- Ag4Cu3 [I4mm], (100) surface, 5.6 Å film: r2SCAN+SOC (remark: doubtful: it includes the strain energy of another functional's geometry) γ_surf 1.18 J/m^2
- Hf2Sb [I4/mmm], (001) surface, 9.4 Å film: LDA (remark: doubtful: it includes the strain energy of another functional's geometry) γ_surf 2.56 J/m^2
- (110) Nb₂W₂Mo surface [No. 42], film 9.1 angstroms in thickness: r2SCAN γ_surf 3.14 J/m^2
- (001) Ti₆CoCu₅ surface [No. 12], film 6.3 angstroms in thickness: LDA (remark: doubtful: it includes the strain energy of another functional's geometry) γ_surf 2.38 J/m^2
- Nb3Ni5Sb5 [C2], (100) surface, 4.6 Å film: LDA (remark: doubtful: it includes the strain energy of another functional's geometry) γ_surf 1.86 J/m^2
- (101̄0) Mo₂GaC MAX phase surface, film 13.1 angstroms in thickness: r2SCAN γ_surf 2.68 J/m^2
- (010) Mg₂CuNiGe₂ surface [No. 72], film 6.2 angstroms in thickness: HSE06 (remark: doubtful: it includes the strain energy of another functional's geometry) γ_surf 0.88 J/m^2
- PtAg [R-3m], (0001) surface, 9.4 Å film: PBEsol γ_surf 1.18 J/m^2